BiIr2Ti2As (No. 6), vacancy on the arsenic sublattice, crystallographic site 1b, atomic coordinates (0.62, 0.5, 0.39) by DD-RSH-CAM (remark: further charges may be stable) → transition level above valence band (+1/0) 0.32 eV, transition level below conduction band (+1/0) 0.70 eV, transition level above valence band (0/-1) 0.43 eV, transition level below conduction band (0/-1) 0.59 eV, transition level above valence band (-1/-2) 0.81 eV, transition level below conduction band (-1/-2) 0.21 eV
SrZrF6 (strontium hexafluorozirconate) (No. 67), (111) face, terminated by F (out of SrF), with F, F, Sr (out of SrF) and ZrF beneath by DFT-r2SCAN → surface energy 0.57 J/m2
molybdenite (molybdenum disulfide) (No. 194), erbium at the molybdenum position by r2SCAN+rVV10 with HSE06 band edges (remark: further charges may be stable) → unpaired electrons outside 4f shells (charge 0) 1
(100)-oriented NiCo4Sc5 surface (No. 123), terminated by 2 Co (out of Co4Ni), with 5 Sc beneath by DFT-r2SCAN → work function 3.72 eV
MgLi2Br4 (No. 65), lithium on the magnesium site by r2SCAN with HSE06 band edges (remark: further charges may be stable) → emission width at 300 K (electron capture at charge 0) 0.67 eV
β-Ga2O3 (C2/m), Be on Ga's site next to Li on Ga's site by DFT-r2SCAN → lowest energy found relative to the nearest pair (charge -3, 4.47 Å apart) -0.16 eV
KBOF2 (No. 14), silicon at the boron position, Wyckoff position 4e at (0.35, 0.23, 0.87) by r2SCAN with HSE06 band edges → transition level above valence band (+1/-1) 5.71 eV, transition level below conduction band (+1/-1) 2.40 eV
(010)-oriented V2Se9 surface (No. 15), terminated by 3 Se, with 2 Se beneath by r2SCAN+rVV10 → surface energy 0.16 J/m2